Computed values

1. ZrPd8 (I4/mmm): r2SCAN absorptive part of the interband relative permittivity at 0.5 eV 61, absorptive part of the interband relative permittivity at 0.75 eV 48, absorptive part of the interband relative permittivity at 1 eV 42, absorptive part of the interband relative permittivity at 1.25 eV 32, absorptive part of the interband relative permittivity at 1.5 eV 24, absorptive part of the interband relative permittivity at 2 eV 22
2. YMg2Al6 (P6/mmm): r2SCAN absorptive part of the interband relative permittivity at 0.5 eV 115, absorptive part of the interband relative permittivity at 0.75 eV 39, absorptive part of the interband relative permittivity at 1 eV 30, absorptive part of the interband relative permittivity at 1.25 eV 43, absorptive part of the interband relative permittivity at 1.5 eV 42, absorptive part of the interband relative permittivity at 2 eV 34
3. LiMg2Ag (Fm-3m): r2SCAN absorptive part of the interband relative permittivity at 0.5 eV 30, absorptive part of the interband relative permittivity at 0.75 eV 22, absorptive part of the interband relative permittivity at 1 eV 7.5, absorptive part of the interband relative permittivity at 1.25 eV 3.9, absorptive part of the interband relative permittivity at 1.5 eV 2.4, absorptive part of the interband relative permittivity at 2 eV 1.2
4. V4W3Ru2 (P-3m1): r2SCAN absorptive part of the interband relative permittivity at 3 eV 27, absorptive part of the interband relative permittivity at 5 eV 16
5. BaIr2Ga2 (I4/mmm): r2SCAN absorptive part of the interband relative permittivity at 3 eV 11, absorptive part of the interband relative permittivity at 5 eV 6.5
6. Hf3TiRu4 (Pmmm): r2SCAN absorptive part of the interband relative permittivity at 0.5 eV 19, absorptive part of the interband relative permittivity at 0.75 eV 28, absorptive part of the interband relative permittivity at 1 eV 23, absorptive part of the interband relative permittivity at 1.25 eV 21, absorptive part of the interband relative permittivity at 1.5 eV 21, absorptive part of the interband relative permittivity at 2 eV 27
7. Sc6ZnIn (P4/mmm): r2SCAN absorptive part of the interband relative permittivity at 0.5 eV 46, absorptive part of the interband relative permittivity at 0.75 eV 40, absorptive part of the interband relative permittivity at 1 eV 36, absorptive part of the interband relative permittivity at 1.25 eV 35, absorptive part of the interband relative permittivity at 1.5 eV 27, absorptive part of the interband relative permittivity at 2 eV 13
8. Au3In2Sn2 (C2/m): r2SCAN absorptive part of the interband relative permittivity at 0.5 eV 111, absorptive part of the interband relative permittivity at 0.75 eV 87, absorptive part of the interband relative permittivity at 1 eV 55, absorptive part of the interband relative permittivity at 1.25 eV 42, absorptive part of the interband relative permittivity at 1.5 eV 37, absorptive part of the interband relative permittivity at 2 eV 20
9. MgZnGa6 (P4/mmm): r2SCAN absorptive part of the interband relative permittivity at 3 eV 14, absorptive part of the interband relative permittivity at 5 eV 3.1
10. Pt3CuAs8 (R-3): r2SCAN absorptive part of the interband relative permittivity at 3 eV 22, absorptive part of the interband relative permittivity at 5 eV 9.7
11. Cu3MgTe4 (P-43m): r2SCAN absorptive part of the interband relative permittivity at 0.5 eV 84, absorptive part of the interband relative permittivity at 0.75 eV 27, absorptive part of the interband relative permittivity at 1 eV 8.4, absorptive part of the interband relative permittivity at 1.25 eV 4.1, absorptive part of the interband relative permittivity at 1.5 eV 2.2, absorptive part of the interband relative permittivity at 2 eV 1.3
12. LiB15 (Imma): r2SCAN absorptive part of the interband relative permittivity at 0.5 eV 0.03, absorptive part of the interband relative permittivity at 0.75 eV 0.09, absorptive part of the interband relative permittivity at 1 eV 0.07, absorptive part of the interband relative permittivity at 1.25 eV 0.33, absorptive part of the interband relative permittivity at 1.5 eV 0.77, absorptive part of the interband relative permittivity at 2 eV 2.4
13. Sr3YB24 (Pmmm): r2SCAN absorptive part of the interband relative permittivity at 3 eV 5.2, absorptive part of the interband relative permittivity at 5 eV 8.5
14. Ca4RhAu (P4/mmm): r2SCAN absorptive part of the interband relative permittivity at 0.5 eV 22, absorptive part of the interband relative permittivity at 0.75 eV 28, absorptive part of the interband relative permittivity at 1 eV 31, absorptive part of the interband relative permittivity at 1.25 eV 31, absorptive part of the interband relative permittivity at 1.5 eV 27, absorptive part of the interband relative permittivity at 2 eV 14
15. Ca2Ni4GeSi3 (P-4m2): r2SCAN absorptive part of the interband relative permittivity at 3 eV 7.0, absorptive part of the interband relative permittivity at 5 eV 8.8
16. SrNi2P2 (I4/mmm): r2SCAN absorptive part of the interband relative permittivity at 0.5 eV 52, absorptive part of the interband relative permittivity at 0.75 eV 32, absorptive part of the interband relative permittivity at 1 eV 19, absorptive part of the interband relative permittivity at 1.25 eV 10, absorptive part of the interband relative permittivity at 1.5 eV 9.0, absorptive part of the interband relative permittivity at 2 eV 4.5
17. WIrP (Pnma): r2SCAN absorptive part of the interband relative permittivity at 3 eV 20, absorptive part of the interband relative permittivity at 5 eV 13
18. Zr6BSb2 (P-62m): r2SCAN absorptive part of the interband relative permittivity at 0.5 eV 35, absorptive part of the interband relative permittivity at 0.75 eV 33, absorptive part of the interband relative permittivity at 1 eV 33, absorptive part of the interband relative permittivity at 1.25 eV 37, absorptive part of the interband relative permittivity at 1.5 eV 31, absorptive part of the interband relative permittivity at 2 eV 21
19. Mg8Au2Ga3 (Cmmm): r2SCAN absorptive part of the interband relative permittivity at 3 eV 11, absorptive part of the interband relative permittivity at 5 eV 2.4
20. CuSbSe2 (Pm): r2SCAN+rVV10 absorptive part of the interband relative permittivity at 0.5 eV 11, absorptive part of the interband relative permittivity at 0.75 eV 11, absorptive part of the interband relative permittivity at 1 eV 13, absorptive part of the interband relative permittivity at 1.25 eV 14, absorptive part of the interband relative permittivity at 1.5 eV 14, absorptive part of the interband relative permittivity at 2 eV 13
21. Ca3Cu2Sn3 (Cmcm): r2SCAN absorptive part of the interband relative permittivity at 3 eV 10, absorptive part of the interband relative permittivity at 5 eV 5.9
22. ordered Sr0.5Ca0.5PdGa (P-3m1): r2SCAN absorptive part of the interband relative permittivity at 0.5 eV 52, absorptive part of the interband relative permittivity at 0.75 eV 23, absorptive part of the interband relative permittivity at 1 eV 14, absorptive part of the interband relative permittivity at 1.25 eV 24, absorptive part of the interband relative permittivity at 1.5 eV 16, absorptive part of the interband relative permittivity at 2 eV 5.1
23. V2FeRh (P4/mmm): r2SCAN absorptive part of the interband relative permittivity at 0.5 eV 79, absorptive part of the interband relative permittivity at 0.75 eV 48, absorptive part of the interband relative permittivity at 1 eV 43, absorptive part of the interband relative permittivity at 1.25 eV 36, absorptive part of the interband relative permittivity at 1.5 eV 32, absorptive part of the interband relative permittivity at 2 eV 24
24. YPt2B2C (yttrium platinum borocarbide) (I4/mmm): r2SCAN absorptive part of the interband relative permittivity at 0.5 eV 11, absorptive part of the interband relative permittivity at 0.75 eV 12, absorptive part of the interband relative permittivity at 1 eV 8.7, absorptive part of the interband relative permittivity at 1.25 eV 8.9, absorptive part of the interband relative permittivity at 1.5 eV 10, absorptive part of the interband relative permittivity at 2 eV 9.8